DFT results

DFT-r2SCAN run on LiS2Tl in I-42d finished: ab-plane hole mass = 1.1 mₑ, m_h* (∥ c) = 1.1 mₑ